First-principles data

With rev-vdW-DF2, we obtain for AlH3(NMe3) adsorbed on Ru(0001), with a full layer of H in fcc hollows (molecularly adsorbed at 0.99 per nm²) a shortest bond from adsorbate H to surface Ru of 1.68 Å.